hexagonal Ta4AlSiC2 in P-6m2 by r2SCAN meta-GGA -> C 2p orbital occupancy per atom 3.2, centroid of the occupied C 2p PDOS (EF = 0) -5.25 eV
tetragonal pentamolybdenum trisilicide in I4/mcm by r2SCAN meta-GGA -> ε″ (interband, 0.5 eV) 88, ε″ (interband, 0.75 eV) 81, ε″ (interband, 1 eV) 63, ε″ (interband, 1.25 eV) 47, ε″ (interband, 1.5 eV) 33, ε″ (interband, 2 eV) 22
cubic SrPd4Sn12 in Im-3 by r2SCAN meta-GGA -> E_form -0.32 eV atom⁻¹
tetragonal Pb4CdTe5 in I4/mmm by HSE06 hybrid DFT -> theoretical minimum direct band gap 1.33 eV, theoretical electronic band gap Eg with SOC included 0.36 eV, theoretical lowest direct bandgap including spin-orbit interaction 0.43 eV
hexagonal tantalum in P63/mmc by r2SCAN meta-GGA -> ε″ (interband, 0.5 eV) 65, ε″ (interband, 0.75 eV) 39, ε″ (interband, 1 eV) 42, ε″ (interband, 1.25 eV) 41, ε″ (interband, 1.5 eV) 39, ε″ (interband, 2 eV) 34
tetragonal NbTcO4 in I41md by r2SCAN meta-GGA -> effective mass of electrons 2.70 m0
Ti3VC2As2 in P3m1 by r2SCAN meta-GGA (remark: metallic, and in good metals electrons carry most of the heat) -> electron thermal conductivity ke at room temperature (WF law) 11 W/m-K, Pugh ratio (K/G) 2.18, vl 7.16 km/s, transverse wave speed cT 3.82 km/s, vm 4.27 km/s, ΘD 542 K, amorphous limit of the lattice thermal conductivity 1.5 W/m-K
C13H13BrO4S in P-1 by r²SCAN+rVV10 shifted to the HSE06 gap -> energy at which direct absorption first reaches 1 per micrometre 4.49 eV, theoretical optical absorption onset relative to Eg 0.10 eV, energy at which direct absorption first reaches 10 per micrometre 4.62 eV, α at 589 nm (direct transitions only) 0.00 per μm, ideal solar cell efficiency for a 0.5 μm thick absorber with direct absorption only 0.0 %